Simulation summary

formula & symmetry & method & remark & electron band mass [m0] \\
\hline
potassium calcium magnesium phosphide (K2CaMgP2) & P-4m2 & mBJ & - & 0.31 \\
Be2Mg2STe3 & Pmm2 & PBEsol+D3(BJ) & - & 0.27 \\
barium calcium fluoride (Ba2CaF6) & Immm & r2SCAN & - & 0.53 \\
Na2PbSe2O8 & R-3m & EV93 & - & 0.63 \\
nickel mercury fluoride (NiHgF6) & R-3 & PBEsol+U & - & 3.31 \\
Ag2SiS3 & C2/c & AK13 & - & 0.31 \\
Cd2Si2AsSb3 & C2 & PBEsol & doubtful: the gap is so narrow that the bands may be inverted & 0.03 \\
W2Mo2Se5Te3 & P3m1 & revTPSS & - & 0.77 \\
zinc tin sulfide (ZnSnS3) & R-3 & PBEsol & - & 0.14 \\
Cd4Hg2S3TeSe2 & Cm & r2SCAN & doubtful: the gap is so narrow that the bands may be inverted & 0.06 \\
MoTeSe & Cm & LDA & doubtful & 0.57 \\
barium lanthanum silver sulfide (BaLaAgS3) & Cmcm & PBEsol+D3(BJ) & - & 0.86 \\